crystal  system  method  remark  result
zincite (ZnO)  Ag–Li defect pair (Ag_Zn–Li_i), most favourable atomic arrangement for each defect charge  DD-r2SCAN  not checked against measurements  trap level E_t − E_v (+/0) 0.99 eV; dε(+1/0)/dP, referenced to the VBM -1 meV/GPa; d[E_C − ε(+1/0)]/dP 17 meV/GPa
hydroxylated α-Al2O3(0001), with 15.3 bridging OH per nm²  band of the O-H stretch of weakly hydrogen-bonded OH bonded to two Al (one mode per cell) at the reacting site before the step O-MoCl4* + H2O → O-MoCl3(OH)* + HCl (earlier: MoCl5 binds at O-H and loses Cl as HCl), 1.4 nm² cell  GGA-PBEsol  -  mean bond length ⟨r⟩ of the stretching bonds 0.977 Å
an extra Mg atom in borophosphosilicate glass with three B and two P to 14 Si  charge 0, mean over cells' lowest sites  r2SCAN meta-GGA  the glass is a bond-switching model  atoms-in-molecules (AIM) charge on Mg 1.78 e; total magnetic moment 0.0 Bohr magnetons
ZB GaAs  Si–vacancy defect pair (Si_As–V_As), charge +2, Cs symmetry, local vibrational mode: the 2nd highest of 3  HSE06 at r2SCAN's lattice  -  harmonic vibrational frequency (64-site supercell, single k-point) 408 cm^-1